Within r2SCAN, a (10-12)-oriented surface of La2NS (#194) is found to have an E_vac − E_F of 2.2 eV.
Gd8Ta7ReO32 (#5) was studied in HSE06, where its calculated electronic band gap E_g with SOC included equals 2.30 eV.
Within r2SCAN+U+rVV10, Cs2Cu3O4 (R-3m) is found to have a ΔH_f of -1.0 eV/atom.
Within HSE06, Mg25Al2O28 (#166) is found to have a calculated E_gap of 6.5 eV.
AgZr6P3S6 (P-31m) was studied in r2SCAN, where its density equals 4.61 g/cc, its energy above the lowest-energy combination of other phases equals 47 meV/atom, its E_coh per atom equals 5.60 eV/atom and its DOS at the Fermi level equals 0.38 per eV per atom.
Within r2SCAN, Tl2Sr2TiNb2O10 (#37) is found to have a density of 6.63 g/cc, an energy above the lowest-energy combination of other phases of -7 meV/atom and an E_coh per atom of 5.97 eV/atom.
Within PBEsol, Y2Mg7OsAu8Sn9 (#44) is found to have a K_0 of 81 GPa.
Within r2SCAN, BaCu2O4 (#65) is found to have a K_0 of 69 GPa.
Within r2SCAN, Ni4Zn3Sn (C2/m) is found to have a density of 9.09 g/cc, an energy above the lowest-energy combination of other phases of 61 meV/atom, an E_coh per atom of 3.47 eV/atom and a DOS at the Fermi level of 0.42 per eV per atom.
Within HSE06, Ga4SnSb2Se (I-42m) is found to have a calculated minimum direct band gap of 0.67 eV and a calculated electronic band gap E_g with SOC included of 0.53 eV.
Within G0W0 from r2SCAN, TiO(SO4)·H2O (#2) is found to have a smallest vertical quasi-particle gap at the G₀W₀ level with an r²SCAN reference of 5.77 eV and a r2SCAN-based G0W0 direct–fundamental gap difference of 0.20 eV.
Within r2SCAN, HfTaSi2 (#11) is found to have a magnetization M of 0.0 μB per atom.
Within r2SCAN, tantalum mononitride (#109) is found to have a density of 15.02 g/cc, an energy above the lowest-energy combination of other phases of 60 meV/atom and an E_coh per atom of 7.67 eV/atom. When TaN (hexagonal, P-62m) is measured, the cohesive energy is 7.8 eV per atom (atomization enthalpy at 298 K, thermochemical cycle). When TaN (phase not stated) is measured, the density is 13800 kg/m³.
V6CN (#14) was studied in r2SCAN, where its density equals 5.90 g/cc, its E_coh per atom equals 5.55 eV/atom and its DOS at the Fermi level equals 0.665 per eV per atom.
Within r2SCAN+U, Ni9Co2O12 (#12) is found to have a shear modulus of 105 GPa and a Young's modulus (Y) of 268 GPa.
TlCdO(OH)2F (P21) was studied in HSE06+D3, where its ΔH_f equals -1.2 eV/atom.